Calculated properties

Within PET-OMAD-S (machine-learned potential), magnesite (magnesium carbonate) (at 15 GPa) is found to have a bulk modulus B of 179 GPa. Experiment gives MgCO3 (R-3c) at ambient pressure a bulk modulus of 100 GPa. Ba4Ag (space group #221) was studied in SevenNet-0 (machine-learned potential), where its bulk modulus B equals 10 GPa. Within PET-OMAD-S (machine-learned potential), Sr2AlGeP (space group P21/m) is found to have a bulk modulus B of 43 GPa. Within MACE-MPA-0 (machine-learned potential), Li4SrAs2 (space group R-3m) is found to have a bulk modulus B of 39 GPa. Within optPBE-vdW, Ca2PtAuP2 (space group #187) is found to have a bulk modulus B of 79 GPa. Zr4AuZn3 (space group #123) was studied in DFT (PBEsol), where its bulk modulus B equals 124 GPa. MgMn6Se5Te2 (space group #160) was studied in MACE-MPA-0 (machine-learned potential) (remark: not the ground state), where its bulk modulus B equals 41 GPa. Hf2Al (space group P-62m) was studied in PET-MAD-S 1.6 (machine-learned potential), where its bulk modulus B equals 97 GPa. Within PET-OMat-S+D3(BJ) (machine-learned potential), Li2ZnSiS4 (space group #31) is found to have a bulk modulus B of 51 GPa. Ga2Sc3N5 (space group #12) was studied in PET-MAD-S 1.6 (machine-learned potential), where its bulk modulus B equals 212 GPa. TiIrP (space group #189) was studied in PET-MAD-S 1.6 (machine-learned potential), where its bulk modulus B equals 199 GPa. Within PET-OMAD-S (machine-learned potential), BeLi2Cl4 (space group #121) is found to have a bulk modulus B of 17 GPa. Sr2CaLaIr (space group #123) was studied in hybrid DFT (HSE06), where its bulk modulus B equals 31 GPa. cotunnite-type PbBr2 (space group Pnma) was studied in PET-OMAD-S (machine-learned potential), where its bulk modulus B equals 20 GPa. Within DFT (PBEsol), BaSeI (space group #71) is found to have a bulk modulus B of 20 GPa. ZrPt3Si2 (space group #191) was studied in hybrid DFT (HSE06), where its bulk modulus B equals 210 GPa. InAsO4 (space group Cmmm) was studied in DFT-LDA, where its bulk modulus B equals 193 GPa. W2NiB2 (space group #71) was studied in PET-OMAD-S (machine-learned potential), where its bulk modulus B equals 315 GPa. Within PET-MAD-S 1.6 (machine-learned potential), InSnI3 (space group #12) is found to have a bulk modulus B of 10 GPa. NaLi2O9 (space group #44) was studied in DFT (PBEsol), where its bulk modulus B equals 38 GPa. Within PET-OMAD-S (machine-learned potential), Sc3HfNb2P6 (space group #12) is found to have a bulk modulus B of 128 GPa. SrCaO2 (space group #141) was studied in DFT (PBEsol), where its bulk modulus B equals 103 GPa. Within PET-OMat-S (machine-learned potential), AgCuTlInSe4 (space group #82) is found to have a bulk modulus B of 46 GPa. Co3PtN (space group #221) was studied in DFT (PBEsol), where its bulk modulus B equals 266 GPa.